Computed values

DFT-r2SCAN gives Ca2LaRuO6 (P-1) a hole mass along an axis tilted 2° from [11−1] of 2.9 m0, a hole mass along an axis tilted 4° from [111] of 4.6 m0 and a hole mass along an axis tilted 8° from [1−10] of 17 m0.
DFT-r2SCAN gives Li1 Nb1 Se3 (Cc) a hole mass along an axis tilted 11° from [10−1] of 0.59 m0, a hole mass along an axis tilted 5° from [101] of 0.91 m0 and a b-axis hole mass mh,b of 1.6 m0.
r²SCAN+rVV10 predicts that Pd1 S2 Se1 Si1 (C2/m) has a hole effective mass at 10° from the a axis of 1.4 m0, a b-axis hole mass mh,b of 2.6 m0 and a hole effective mass at 10° from the normal to the ab plane of 3.1 m0.
r²SCAN+rVV10 gives Ag2 Cl4 Cs1 Na1 (I222) a b-axis hole mass mh,b of 0.69 m0, a mh* along a of 0.88 m0 and a mh* along c of 1.4 m0.